DFT results

compound & system & method & remark & result \\
\hline
silylated SiO$_2$ (α-cristobalite, (101) face) with 2.4 –OSi(CH₃)₃ and 2.4 residual OH per nm² & surface O atom (bonded to H and Si, and to Al of the adsorbate; 3.4 Å below the adsorbate-free surface's top heavy atom) beside intact adsorbed AlMeCl2, coverage 0.61 per nm² & HSE06 ΔSCF on r2SCAN+rVV10 geometries & its lab check passed, but had no case like this; one of several forms of this termination & E$_B$(O 1s) (adsorbate-free surface E$_{vac}$ = 0, calibrated to one experimental line) 539.44 eV; O 1s core-level shift with respect to the substrate line 2.21 eV \\
α-Al$_2$O$_3$(1$\bar{1}$02) after hydroxylation, with 4.1 OH/nm² in terminal and 4.1 OH/nm² in bridging positions & O atom (bonded to H and C; donating an H bond to O) of intact adsorbed acetylacetone (enol), coverage 0.82 per nm² & r2SCAN ΔSCF on r2SCAN+rVV10 geometries & at best metastable, as a reacted form is lower & E$_B$(O 1s) (adsorbate-free surface E$_{vac}$ = 0, calibrated to one experimental line) 538.26 eV; O 1s core-level shift with respect to the substrate line 2.44 eV; O 1s CLS in the initial-state approximation, relative to the substrate peak 2.21 eV; relaxation contribution to the O 1s chemical shift with respect to the substrate peak 0.23 eV \\
bare monoclinic HfO2(-111) & surface O atom (bonded to 2 Hf, and to P of the adsorbate; 0.1 Å above the adsorbate-free surface's top heavy atom) beside reacted PCl3 (split into Cl2P (on Hf and O) and Cl (on Hf)), coverage 0.76 per nm² & HSE06 ΔSCF on r2SCAN+rVV10 geometries & its lab check passed, but had no case like this; other products may be lower & E$_B$(O 1s) (adsorbate-free surface E$_{vac}$ = 0, calibrated to one experimental line) 537.55 eV; O 1s core-level shift with respect to the substrate line 2.06 eV \\
AlN(0001), with OH on three in four of the top Al atoms and H2O on the rest & surface O atom (bonded to 2 H and Al; donating 2 H bonds to O; level with the adsorbate-free surface's top heavy atom; one of 2 alike) beside reacted SiH2Cl2 (split into ClH2Si (on O) and Cl (with no bond to the surface)), coverage 1.00 per nm² & HSE06 ΔSCF on r2SCAN+rVV10 geometries & its lab check passed, but had no case like this; the slab has an unscreened polarization field; the surface is metastable, as it has a lower form; the slab's own field lowers the top's lines by roughly 0.55 eV against the substrate's; other products may be lower & E$_B$(O 1s) (adsorbate-free surface E$_{vac}$ = 0, calibrated to one experimental line) 538.11 eV \\
hydroxylated anatase TiO2(001), with 4.7 terminal OH per nm² & surface O atom (bonded to 2 Ti, and to Si of the adsorbate; 0.7 Å below the adsorbate-free surface's top heavy atom) beside intact adsorbed SiHCl3, coverage 0.78 per nm² & PBEsol ΔSCF on r2SCAN+rVV10 geometries & its lab check passed, but had no case like this; the real surface's full reconstruction is left out & E$_B$(O 1s) (adsorbate-free surface E$_{vac}$ = 0, calibrated to one experimental line) 536.82 eV; O 1s core-level shift with respect to the substrate line 1.14 eV \\
pristine β-Ga$_2$O$_3$(010) & surface O atom (bonded to 2 Ga, and to Mo of the adsorbate; 0.2 Å below the adsorbate-free surface's top heavy atom) beside reacted MoF6 (split into F4Mo (on Ga and O) and 2 × F (on Ga)), coverage 0.73 per nm² & r2SCAN ΔSCF on r2SCAN+rVV10 geometries & its lab check passed, but had no case like this; the surface is metastable, as it has a lower form; other products may be lower; less sure, as electrons probably drifted into a level that the hole pulls down & E$_B$(O 1s) (adsorbate-free surface E$_{vac}$ = 0, calibrated to one experimental line) 537.71 eV; O 1s core-level shift with respect to the substrate line 1.37 eV; relaxation contribution to the O 1s chemical shift with respect to the substrate peak -0.44 eV \\
ZnO(10$\bar{1}$0) (wurtzite, clean surface) & surface O atom (bonded to 3 Zn, and to Sn of the adsorbate; 0.2 Å above the adsorbate-free surface's top heavy atom) beside the adsorbed product of the step Sn(NMe2)4 → Sn(NMe2)3* + NMe2*, coverage 0.75 per nm² & r2SCAN ΔSCF on r2SCAN+rVV10 geometries & its lab check passed, but had no case like this; the product may have lower forms & E$_B$(O 1s) (adsorbate-free surface E$_{vac}$ = 0, calibrated to one experimental line) 535.68 eV; O 1s core-level shift with respect to the substrate line 0.21 eV; O 1s CLS in the initial-state approximation, relative to the substrate peak 0.40 eV; relaxation contribution to the O 1s chemical shift with respect to the substrate peak -0.19 eV \\
OH-terminated amorphous Ta$_2$O$_5$ (4.7 OH nm⁻²) & surface O atom (bonded to 2 Ta, and to Ti of the adsorbate; 2.6 Å below the adsorbate-free surface's top heavy atom) beside the adsorbed product of the step O-Ti(OiPr)3* + H2O → O-Ti(OH)(OiPr)2* + iPrOH (earlier: Ti(OiPr)4 binds at O-H and loses OiPr as iPrOH), coverage 0.79 per nm² & r2SCAN ΔSCF on r2SCAN+rVV10 geometries & its lab check passed, but had no case like this; one small patch, and a learned potential made the glass; the surface is metastable, as it has a lower form; the product may have lower forms & E$_B$(O 1s) (adsorbate-free surface E$_{vac}$ = 0, calibrated to one experimental line) 535.51 eV; O 1s core-level shift with respect to the substrate line 0.28 eV; O 1s CLS in the initial-state approximation, relative to the substrate peak 0.26 eV; relaxation contribution to the O 1s chemical shift with respect to the substrate peak 0.02 eV \\
hydroxylated m-ZrO$_2$(001) at a bridging OH coverage of 7.5 nm⁻² & surface O atom (bonded to H and 2 Zr; accepting an H bond from O, donating an H bond to O; 0.2 Å below the adsorbate-free surface's top heavy atom) beside reacted acetylacetone (enol) (split into C5H7O2 (on Zr) and H (on O)), coverage 0.93 per nm² & HSE06 ΔSCF on r2SCAN+rVV10 geometries & its lab check passed, but had no case like this; other products may be lower & E$_B$(O 1s) (adsorbate-free surface E$_{vac}$ = 0, calibrated to one experimental line) 536.08 eV; O 1s core-level shift with respect to the substrate line 1.03 eV \\